First-principles data

We ran r2SCAN meta-GGA on ordered PbSe0.8Te0.2 (P-3m1) (remark: doubtful: it includes the strain energy of another functional's geometry) and found that its energy relative to the ordered P3m1 structure is -3.738 meV per atom.
When In4Sn4BiSb3 (Cm) is calculated with HSE06 hybrid DFT (remark: doubtful: it includes the strain energy of another functional's geometry), the energy relative to the ordered P3m1 structure is -0.029 meV per atom.
We ran BLYP on BaSrZn6In (P-3m1) (P-3m1 order with 100% unlike pairs) (remark: doubtful: it includes the strain energy of another functional's geometry) and found that its energy relative to the ordered P3m1 structure is 1.532 meV per atom.
When Hf3TiBi2As2 (P-6m2) is calculated with vdW-DF3-opt1 (remark: doubtful: it includes the strain energy of another functional's geometry), the energy relative to the ordered P3m1 structure is 1.802 meV per atom.
We ran WC on ZrTiVN3 (P-3m1) (ordered, space group P-3m1, 33% unlike pairs) (remark: doubtful: it includes the strain energy of another functional's geometry) and found that its energy relative to the ordered P3m1 structure is -2.546 meV per atom.
We ran rMS-RPBEl on ScHf3C2Te2 (P-3m1) (ordered, space group P-3m1, 17% unlike pairs) (remark: doubtful: it includes the strain energy of another functional's geometry) and found that its energy relative to the ordered P3m1 structure is 0.098 meV per atom.
When Zr3TiSb4 (P-3m1) is calculated with HSE06 hybrid DFT (remark: doubtful: it includes the strain energy of another functional's geometry), the energy relative to the ordered P3m1 structure is 3.269 meV per atom.
We ran rSCAN on Ti3VAl2N2 (P-3m1) (ordered, space group P-3m1, 17% unlike pairs) (remark: doubtful: it includes the strain energy of another functional's geometry) and found that its energy relative to the ordered P3m1 structure is 0.329 meV per atom.